Computed values

PtGe2 (platinum digermanide), (100)-oriented film, thickness of about 12 Å, with substitution of the outermost Ge by Cu / GGA-PBE / average nearest-neighbor distance ⟨dNN⟩ 2.441 Å / out-of-plane distance between the outermost atoms 10.29 Å / substituent–host nearest-neighbor distance in the film 2.361 Å
rhombohedral PbSnSeTe (space group R3m), (11-20) facet, 8.8 Å thick film / GGA-PBEsol / specific surface energy 0.33 J/m^2
MoCrSi2 (space group P21) / PET-OMat-S (machine-learned potential) / mean atomic volume 13.4 Å3/atom
ScIn2AlN4 (space group P2/m) / GGA-PBE / me* 0.15 m₀